DFT (r2SCAN) gives an oxygen interstitial in Ta2N in #162 (O at its preferred site, with 6 Ta and 2 N in its coordination shell) a d_min(O-Ta) of 2.20 Å, a d_min(O-N) of 2.56 Å and a separation of the oxygen atom from the closest ideal O-neighboring tantalum lattice site of 2.14 Å.
DFT (r2SCAN) predicts that the V_N–O complex in TaN in #187 (O coordinated by 6 Ta and 8 N) has a d_min(O-Ta) of 2.26 Å, a d_min(O-N) of 2.89 Å and an off-centre distance of oxygen from the closest ideal nitrogen site (vacated) of 0.00 Å.